an O vacancy with added F near the interface of amorphous Al2O3 on amorphous InGaZnO4, 0.7 Å into the amorphous InGaZnO4 from interface 2
functional: HSE06
remark: one site in one model; a lower structure may be missing; includes a wider rearrangement of the stack; not checked against measurements
binding energy relative to interstitial F 6.3 Å into amorphous InGaZnO₄, bound positive, Fermi level at the amorphous InGaZnO₄ conduction band edge: 2.30 eV

the aqueous equilibrium [Ni(H2O)6]²⁺ + C10H8N2 ⇌ [Ni(C10H8N2)(H2O)4]²⁺ + 2 H2O, ligand, in any protonation state: 2,2′-bipyridine
functional: PBE0-D3(BJ)/SMD//B3LYP-D4 with 12 explicit outer waters
remark: the same calculation in ωB97M-V/SMD missed its lab check; the method's mean absolute error on like measurements is 2.2 log units
log stability constant (log₁₀ K) at 25 °C: 12.3

α-quartz SiO₂ in P3₂21, palladium replacing silicon
functional: r²SCAN
remark: this charge state isn't settled
Bader charge on Pd for defect charge state q = +1: 1.57 e
Bader charge on Pd for defect charge state q = -2: 1.07 e

Si-centred dangling bond with O₂Si back-bonds near the interface of SiO₂ grown on Si(110), 1.4 Å into the amorphous SiO2 from interface 1, total charge +1, reaction: Si-H + H in a bond of the channel → bare Si + H2
functional: HSE06
remark: one path at one site in one model; this method missed its lab check
forward activation energy: 1.45 eV
reverse activation energy: 1.24 eV
reaction energy, ΔE: 0.22 eV

molecular O₂ interstitial defect in low-density a-InGaZnO₄ (5.53 g/cc), adjacent to a void, where the charge 0 state is a triplet O₂ molecule with no metal bound to either O
functional: HISS
remark: a learned potential made the glass; not checked against measurements, and a related check on crystals missed; one site in one model; includes a lasting rearrangement of the glass
effective correlation energy U_eff: 0.96 eV

Cu₂O(100) with 5.6 bridging OH per 100 Å² (model for the native oxide on copper), reaction O-H* + HfCpCl3 → O-Hf(C5H5)Cl2* + HCl (HfCpCl3 = trichloro(cyclopentadienyl)hafnium), cell footprint 1.43 nm², gas pressure set to 10 Pa
functional: transition-state theory on HSE06-D3(BJ)//r2SCAN+rVV10
remark: r2SCAN+rVV10 missed its lab check on sticking probabilities
base-10 logarithm of the reverse rate coefficient in s⁻¹ at 250 °C: 9.7
log10 of the reactive sticking coefficient at 250 °C: 0.0

one Ge atom filling a monovacancy 1.8 Å beneath the Cu(100) surface
functional: r2SCAN+rVV10 on rescaled rev-vdW-DF2 geometries
remark: the same calculation in rev-vdW-DF2 missed its lab check on pure metals
ΔE_sub (Ge from Ge(s), Cu to Cu(s)): 0.12 eV
segregation energy E_seg with respect to the same type of site at a depth of 5.4 Å (negative if this site is favoured): 0.15 eV

B₂H₆ at the mono-H-terminated Si(111) surface, one H per topmost Si, intact molecule, surface coverage 0.87 nm^-2
functional: r2SCAN+rVV10
d_min(B_ads···H_surf), nonbonded: 2.86 Å
largest change in B-H bond length on adsorption: 0.002 Å

dissociation of cyclo[CH(SiI₃)CHCHCHCH]* into cyclo[CH(SiI₂)CHCHCHCH]* and I* on the Si-terminated IrSi(011) surface (axes b < a < c)
functional: optB88-vdW//rev-vdW-DF2
remark: not checked against measurements
reaction energy with each species adsorbed separately: -2.04 eV

amorphous In-Ga mixed oxide with a molar In-to-Ga ratio of 1:1, O atom (bonded to 2 In and 1 Ga; 3.19 Å from the defect) at an O vacancy (charge +2; the missing O was bonded to 2 In and 1 Ga; nearest metals In at 2.2 Å, In at 2.2 Å, Ga at 2.3 Å, Ga at 3.5 Å and Ga at 3.5 Å)
functional: r²SCAN
remark: such values missed their lab check; a learned potential made the glass
¹⁷O QCC (C_Q): 5.64 MHz
η_Q: 0.33

an O vacancy holding one H in amorphous In-Zn oxide (In:Zn = 5:1), mean over sites
functional: HSE06
remark: a learned potential made the glass; not checked against measurements; leaves out levels buried in the valence band, so may be too shallow; some of its traps are shallow in r2SCAN, and may ionise in a larger cell
ε_def − E_CBM (occupied Kohn-Sham level), q = -1: -0.51 eV

one Br atom filling a monovacancy 2.3 Å beneath the Ru(101̄1) surface
functional: rev-vdW-DF2
remark: this method missed its lab check on pure metals; metastable, as the impurity lies over 1 eV lower away from the site
substitutional formation energy E_f (μ_Br from gaseous HBr minus 1/2 H₂, μ_Ru from bulk solid Ru): 4.35 eV
segregation energy E_seg with respect to the same type of site at a depth of 4.4 Å (negative if this site is favoured): 0.22 eV

aqueous-phase reaction of OH⁻ with Si(OH)₃-SiH₃ (Si cluster model) that breaks the Si-Si bond, 1 further explicit water, etchant at 1 mol/L, associative path
functional: DLPNO-CCSD(T)/CBS//B3LYP-D4 plus ωB97M-V/SMD solvation
remark: this method missed its lab check; with so few waters the separated reactants lie too high, so the etchant seems too reactive
ΔG(separated reactants → product complex) at 25 °C: -140.9 kJ mol⁻¹

vapor-phase elimination of atomic I from SiFBrI to give SiFBr
functional: ωB97M-V//ωB97X-D3(BJ)
remark: not checked against measurements
bond dissociation energy (BDE) at 0 K: 1.10 eV

reaction 4 RhAl(s) + Rh(acac)3(g) → 2 Al2O3(s) + 5 Rh(s) + 39/4 C(s) + 21/4 CH4(g), acac: acetylacetonate
functional: rev-vdW-DF2
remark: this method missed its lab check, putting depositions too far uphill
reaction energy from total electronic energies: -16.10 eV
ΔG_rxn (200 °C, each gas at 1 bar): -18.18 eV
ΔG_rxn (300 °C, each gas at 1 bar): -18.53 eV
ΔG_rxn (400 °C, each gas at 1 bar): -18.85 eV

gas-phase dissociation CoEt(CO)3 → CoEt(CO)2 + CO
functional: B2GP-PLYP-D3(BJ)//ωB97X-D3(BJ)
remark: not checked against measurements
bond dissociation energy (BDE) at 0 K: 1.53 eV